Simulation summary

Calculations on a (100)-oriented film of ordered Mg₀.₂₅Zn₀.₇₅O (about 11 Å thick, with tin in place of the outermost zinc) with DFT (r2SCAN) yield a calculated Eg of 1.71 eV.
With DFT (r2SCAN), we obtain for In₂GaNSb₂ (11-20) (P3m1) (6.2 Å thin film) an electron affinity (EA) of 4.48 eV.
Calculations on Ca₃Ga₂O₆ (101) (I4/mmm) (11.1 Å thin film) with hybrid DFT (HSE06) yield an electron affinity (EA) of 2.73 eV.
With DFT-PBEsol, we obtain for Fe6Co4PdNi (P4mm) a B0 of 211 GPa.
Calculations on V₂Mn₃CoSi₂ (11-20) (R3m) (3.9 Å thin film) with DFT-PBEsol (remark: doubtful) yield a vacuum work function of 4.68 eV.
Calculations on the point defect Be(Co) in CoPt₃ (Pm-3m) (1 out of 8) with r2SCAN+rVV10 yield a density of states within about 0.4 eV of the Fermi energy of 0.785 states/eV per atom, a spin polarization near the Fermi level of -16.17 % and a maximum atom-resolved spin moment of 2.278 μB.
Calculations on the (11-20) surface of IrO3 (R-3c) (7.2 Å film) with DFT (r2SCAN) yield a density of states within about 0.2 eV of the Fermi energy of 0.492 states/eV per atom.
With HSE06+D3(BJ), we obtain for a neutral S vacancy (next to 2 Nb and 1 Ta) in Ta2NbMoS8 (Pmm2) (24-atom cell) a density of states within about 0.4 eV of the Fermi energy of 0.284 states/eV per atom.
Calculations on LaRu₂Ge₂ (I4/mmm) with DFT-PBEsol yield a formation energy of -0.68 eV/atom.
With DFT-PBEsol, we obtain for Ti₃AlP (Cmcm) a density of states within about 0.4 eV of the Fermi energy of 0.833 states/eV per atom, a GH of 52.64 GPa, a Hill-averaged Young's modulus of 137.8 GPa, a highest Γ-point phonon frequency of the simulation cell of 513.6 cm⁻¹, a Poisson's ratio (Hill) of 0.309 and a polycrystalline longitudinal sound velocity of 6.820 km/s.
Calculations on SrPbCrReO₆ (F-43m) with LDA+U (remark: doubtful) yield a net spin moment of 0.10 μB per atom.
With DFT-PBEsol, we obtain for the point defect V(Y)[0] in BaY₃Ru (P6₃/mmc) (30-atom supercell, elemental reference states) a formation energy of 2.30 eV.